[DFT (r2SCAN)] AuZr4Ge (P4/mcc, #124), (101) face, 8.4 Å film: avg. NN distance rNN = 2.783 Å, film thickness t from the outermost nuclear positions = 6.770 Å, smallest interatomic separation = 2.652 Å
[hybrid DFT (HSE06)] TiZr3O8 (P-43m, #215), nitrogen incorporated on the oxygen sublattice (4-fold site), 3.12% N: calculated largest eigenvalue gap in the neighborhood of the Fermi level = 3.325 eV, calculated energy gap between occupied and unoccupied states = 0.723 eV, net magnetic moment of the simulation cell (spin only) = 1 μ_B, largest local spin magnetic moment μ_spin = 0.492 μ_B
[LAK] Sn4Te3Se (Pm-3m, #221): calculated energy band gap = 0.00 eV
[DFT (r2SCAN)] WHfMn2O8 (Cmmm, #65), fluorine incorporated on the oxygen sublattice (next to 2 Mn and 1 W), 1 in 16 (remark: not the ground state; doubtful: it includes the strain energy of another functional's geometry): substitution energy E_sub = -0.90 eV
[r2SCAN+D3(BJ)] CaNbRh2 (P4/mmm): volume = 18.0 Å³/atom
[TASK] NiCoFeMn (I-4m2, #119): total magnetic moment per atom = 2.18 μB per atom [observed: NiCoFeMn (fcc, Fm-3m): saturation moment per atom 0.19 μB (as-cast, not at 0 K)]
[hybrid DFT (HSE06)] Cu15Ni (P-6m2, #187), neutral oxygen at an interstitial site, 48-atom cell, Cu-rich (remark: doubtful: it includes the strain energy of another functional's geometry): formation energy E_f = 0.38 eV
[N12-SX] NaBaAgSnSe4 (I-4), (100) surface, 11.1 Å film: calculated energy band gap = 2.30 eV
[DFT (r2SCAN)] BiCoZr3 (P2_1/m, #11), (001) face, 13.9 Å film: DOS near EF (about ±0.2 eV) = 0.864 states/eV per atom
[DFT-PBEsol] Cd5SeTe4 (I-4m2, #119): volume = 33.0 Å³/atom
[EAM (force field)] Cu3NiCo2 (P3m1, #156): volume = 11.5 Å³/atom
[DFT-PBEsol] Al5Rh4Ta (P4/mmm, #123): DOS near EF (about ±0.2 eV) = 0.315 states/eV per atom, GH = 104.4 GPa, Young's modulus E in the Hill approximation = 266.8 GPa, C11 = 348.9 GPa, C12 = 116.9 GPa, C13 = 148.7 GPa
[DFT (LDA)] Ti2ZrHfN4 (P4/mmm, #123): DOS near EF (about ±0.4 eV) = 0.434 states/eV per atom
[DFT-PBEsol] Nb3Ti3GeSi2, (10-10)-oriented slab, about 12 Å thick (on the ordered crystal's own axes): electron work function = 4.24 eV
[hybrid DFT (HSE06)] Ni2BaSi (P6_3/mmc, #194), neutral silicon vacancy, 32-atom cell, from the pure elements (remark: doubtful: it includes the strain energy of another functional's geometry): formation energy E_f = 3.47 eV
[DFT-PBEsol] MnTa (Pm-3m, #221), (110) face, 6.4 Å film: DOS near EF (about ±0.2 eV) = 1.042 states/eV per atom, spin polarization near the Fermi level = -38.46 %, largest local spin magnetic moment μ_spin = 1.301 μ_B
[MACE-MPA-0 (machine-learned potential)] CoFeLaAsN (Cmc2_1, #36): volume = 14.2 Å³/atom
[optB88-vdW] CrPd6Zn (Pmmm), Au substituting for Pd (next to 2 Cr, 8 Pd and 2 Zn), 1 in 24: DOS near EF (about ±0.4 eV) = 0.924 states/eV per atom, net magnetic moment of the simulation cell (spin only) = 0.000 μ_B, largest local spin magnetic moment μ_spin = 3.094 μ_B
[hybrid DFT (HSE06)] Rh3Ru (I4/mmm, #139), (100) face, 9.4 Å film: calculated energy band gap = 0.00 eV
[HSE03] Al2CuNi (Cm, #8), neutral nickel on the aluminum site (next to 9 Al and 3 Ni), 36-atom cell: DOS near EF (about ±0.4 eV) = 0.399 states/eV per atom
[DFT (LDA)] In2AgTe3I (P1, #1), neutral indium vacancy (next to 4 Te), 28-atom cell, from the pure elements (remark: doubtful: it includes the strain energy of another functional's geometry): formation energy E_f = 2.70 eV
[DFT-PBEsol] YAsS (Pnma, #62), (010) face, 7.5 Å film: γ_surf = 1.02 J/m2
[r2SCAN+D3(BJ)] SnSSe (P3m1, #156), neutral sulfur on the tin site (site 3 of 4), 36-atom cell: mean radial displacement of the defect's first coordination shell (positive outward) = -0.106 Å, largest displacement magnitude among host-lattice atoms = 0.115 Å
[DFT (LDA)] CuAg8 (R-3, #148), (0001) face, 13.8 Å film: electron work function = 4.88 eV